DFT results

Q: What does r2SCAN meta-GGA give for Ca2PdNbO6 (P21/m, #11)?
A: The elastic constant (C11) is 234 GPa, the elastic constant (C12) is 94.0 GPa, the elastic constant (C13) is 129 GPa, the elastic constant (C22) is 299 GPa, the elastic constant (C23) is 101 GPa and the elastic constant (C33) is 255 GPa.

Task: estimate the r2SCAN meta-GGA result for Ti3Ru4Zn (R-3m, #166).
Answer: unscreened plasma energy of free electrons 4.26 eV, least unscreened plasma energy over polarisations 4.19 eV, lowest plasmon 11.03 eV, sunlight absorbed by an opaque piece 43 %, daylight through a 10 nm film 12 % and width of hyperbolic range 0.00 eV

Task: estimate the r2SCAN+rVV10 result for Ca2TeBr2 (P-3m1, #164).
Answer: field gradient Vzz (Ca) 0.57 ×10²¹ V/m², field gradient's asymmetry (Ca) 0.00, quadrupole coupling size (Ca) 0.558 MHz, highest NQR line (Ca) 0.119 MHz, field gradient Vzz (Te) 2.21 ×10²¹ V/m² and field gradient's asymmetry (Te) 0.00

Q: What does r2SCAN meta-GGA give for CaNbB4 (P6/mmm, #191) (remark: metallic, and in good metals electrons carry most of the heat)?
A: The electronic thermal conductivity by Wiedemann Franz at 300 K is 36 W/(m K), the bulk over shear modulus is 1.01, the longitudinal sound speed is 9.79 km/s, the transverse sound speed is 6.39 km/s, the mean sound speed is 7.01 km/s, the Debye temperature is 954 K and the minimum lattice thermal conductivity is 2.6 W/(m K).

Q: What does r2SCAN meta-GGA give for Sc7Al3 (Immm)?
A: The mean Bader basin volume (Sc) is 15.0 Å³ and the mean Bader basin volume (Al) is 35.7 Å³.

Q: What does r2SCAN meta-GGA give for Eu3O4Br (Cmcm, #63)?
A: The other spins edge below the valence band top is 0.99 eV and the other spins edge above the conduction band bottom is 3.76 eV.

Task: estimate the r2SCAN+rVV10 result for CdSeO3·H2O (Pnma, #62).
Answer: formation energy -1.1 eV/atom

Q: What does HSE06 hybrid DFT give for ordered Ba1.5Sr0.5SnO3 (P-3m1, #164)?
A: The calculated least direct gap is 3.07 eV, the calculated band gap with spin-orbit coupling is 2.70 eV and the calculated least direct gap with spin-orbit coupling is 3.05 eV.

Task: estimate the r2SCAN meta-GGA result for Y2NiGa8 (P4/mmm, #123).
Answer: electrons per atom (filled shells, Ga 4p) 2.0 and band centre from the Fermi level (filled shells, Ga 4p) -3.59 eV

Q: What does r2SCAN meta-GGA give for Hf3FeRu2 (P4/mmm, #123)?
A: The volume is 16 Å³/atom.

Task: estimate the HSE06 hybrid DFT result for ordered Rb0.5Na1.5ZnSn (Pm, #6).
Answer: calculated least direct gap 0.48 eV, calculated band gap with spin-orbit coupling 0.21 eV and calculated least direct gap with spin-orbit coupling 0.49 eV

Q: What does r2SCAN meta-GGA give for Ti5Co6Cu (Immm, #71)?
A: The formation energy is -0.3 eV/atom.